First-principles data

Crystal, Symmetry, System, Theory, "Formation energy of the defect with the Fermi level at mid-gap, under growth conditions that favour it [eV]"
orthorhombic Al5As3S3, "Pna21, orthorhombic", point defect Ge_As, "the study of a defect (r²SCAN+rVV10, against HSE06's band edges, with one trapped carrier's self-interaction removed)", 0.84
Cd3ZnO4, Pmn21, N on O's site, "the study of a defect (r²SCAN, against HSE06's band edges)", 3.10
HgZnSi2As4, I-4, interstitial H, "the study of a defect (r²SCAN+rVV10, against HSE06's band edges)", 1.73
antiperovskite Ca3SnO, Pm-3m, interstitial H, "the study of a defect (r²SCAN, against HSE06's band edges)", 1.46
rhombohedral Al6Cu7GaO14, "R-3, rhombohedral", point defect N_O, "the study of a defect (r²SCAN, against HSE06's band edges, with one trapped carrier's self-interaction removed)", 3.13
trigonal BaS4Zn3, "P3121, trigonal", point defect P_S, "the study of a defect (r²SCAN+rVV10, against HSE06's band edges)", 0.98
rhombohedral Ge3Ir2Te3, "R-3, rhombohedral", point defect H_i, "the study of a defect (r²SCAN+rVV10, against HSE06's band edges)", 0.98
ScAl3N4, Pmn21, F on N's site, "the study of a defect (r²SCAN, against HSE06's band edges)", 1.21